InGa₇Se₈ (No. 1), neutral gallium-site vacancy (V_Ga) (site 4 of 7), 32-atom host supercell; PBE+D4 (remark: doubtful); total spin magnetic moment of the cell 0.214 μB; maximum local spin moment 0.065 μB
reidite (ZrSiO4) (I41/a), neutral Si vacancy, 24-atom cell; DFT-PBE; total spin magnetic moment of the cell 4 μB
GaAl₃N₄ (No. 215), carbon dopant on a nitrogen site (C_N), 1-in-16 replacement; DFT-PBE; total spin magnetic moment of the cell 1 μB; maximum local spin moment 0.473 μB
SnGeSi₂O₈ (No. 35), indium dopant on a silicon site (In_Si) (site 1 of 2), 1-in-4 replacement; DFT-PBE (remark: doubtful); total spin magnetic moment of the cell 0.336 μB; maximum local spin moment 0.063 μB
Zn₂SSe (No. 160), bismuth dopant on a sulfur site (Bi_S) (site 2 of 2), 1-in-8 replacement; DFT-r2SCAN (remark: doubtful: the moment doesn't fit the electron count, so bands are partly filled on this k-mesh); total spin magnetic moment of the cell 0.778 μB; maximum local spin moment 0.243 μB
BiFe₂AlO₆ (No. 146), neutral antisite aluminum on the iron sublattice (Al_Fe) (site 1 of 2), 40-atom host supercell; DFT-PBE; total spin magnetic moment of the cell 5 μB; maximum local spin moment 3.781 μB
Li₄Br₃Cl (No. 221), tellurium dopant on a bromine site (Te_Br), 1-in-12 replacement; DFT-PBE; total spin magnetic moment of the cell 0.997 μB; maximum local spin moment 0.394 μB
MgZn₃O₄ (No. 156), copper dopant on a magnesium site (Cu_Mg), 1-in-4 replacement; WC; total spin magnetic moment of the cell 1 μB; maximum local spin moment 0.593 μB
BaSr₂Ti₃O₉ (No. 164), chlorine dopant on an oxygen site (Cl_O) (site 2 of 2), 1-in-18 replacement; AM05+U (remark: doubtful); total spin magnetic moment of the cell 0.119 μB; maximum local spin moment 0.040 μB
Si6Ge5Sn (P3m1), neutral Si vacancy (site 4 of 6), 36-atom cell; DFT-PBEsol (remark: doubtful: the moment doesn't fit the electron count, so bands are partly filled on this k-mesh); total spin magnetic moment of the cell 0.666 μB; maximum local spin moment 0.111 μB
ZnO (zinc(II) oxide) (No. 186), copper dopant on a zinc site (Cu_Zn) (site 1 of 2), Cu doping level: 25%; DFT-PBE (remark: doubtful); total spin magnetic moment of the cell 0.480 μB; maximum local spin moment 0.283 μB
alpha-Sr3P2O8 (R-3m), neutral Sr vacancy (10-fold site), 52-atom cell; DFT-PBE; total spin magnetic moment of the cell 1.999 μB; maximum local spin moment 0.176 μB
kyanite (Al₂SiO₅) (No. 2), neutral aluminum-site vacancy (V_Al) (site 3 of 4), 32-atom host supercell; DFT-PBE; total spin magnetic moment of the cell 3 μB; maximum local spin moment 0.425 μB
CsRbI₂ (No. 123), neutral iodine-site vacancy (V_I), 32-atom host supercell; DFT-PBEsol (remark: doubtful: the moment doesn't fit the electron count, so bands are partly filled on this k-mesh); total spin magnetic moment of the cell 0.756 μB; maximum local spin moment 0.006 μB
BaSrTi₂O₆ (BST50) (No. 107), nitrogen dopant on an oxygen site (N_O) (site 2 of 2), N doping level: 16.7%; DFT (LDA); total spin magnetic moment of the cell 0.980 μB; maximum local spin moment 0.262 μB
Ge3Si3N8 (Cc), Sb substituting for Ge (site 1 of 3), 1 in 6; DFT-PBE; total spin magnetic moment of the cell 0.944 μB; maximum local spin moment 0.127 μB
Ba₂CaMoO₆ (No. 87), neutral molybdenum interstitial (Moᵢ), 30-atom host supercell; DFT-PBE (remark: doubtful); total spin magnetic moment of the cell 0.125 μB; maximum local spin moment 0.641 μB
MgZnGeO4 (Imma), neutral Ge vacancy, 28-atom cell; LAK; total spin magnetic moment of the cell 4 μB; maximum local spin moment 0.417 μB
InGa₂Al₃Te₆, zinc dopant on a gallium site (Zn_Ga) in a sheet, 1-in-6 replacement; DFT-PBE (remark: doubtful); total spin magnetic moment of the cell 0.500 μB; maximum local spin moment 0.046 μB
NaH3SO5 (Cc), N substituting for O (site 5 of 5), 10% N; DFT-PBEsol; total spin magnetic moment of the cell 1 μB
LiCrS2 (C2/m), Ti substituting for Cr, 1 in 8; DFT-PBEsol (remark: doubtful: the moment doesn't fit the electron count, so bands are partly filled on this k-mesh); total spin magnetic moment of the cell 2.663 μB; maximum local spin moment 2.654 μB
B1 rubidium bromide, neutral bromine-site vacancy (V_Br), 32-atom host supercell; DFT-PBEsol (remark: doubtful); total spin magnetic moment of the cell 0.999 μB
Al₄P₃As (No. 6), neutral antisite aluminum on the phosphorus sublattice (Al_P) (site 1 of 3), 32-atom host supercell; revTPSS; total spin magnetic moment of the cell 2 μB; maximum local spin moment 0.165 μB
C₄Si (No. 166), neutral carbon-site vacancy (V_C) (site 4 of 4), 70-atom host supercell; DFT-r2SCAN (remark: doubtful: the moment doesn't fit the electron count, so bands are partly filled on this k-mesh); total spin magnetic moment of the cell 2.444 μB; maximum local spin moment 0.299 μB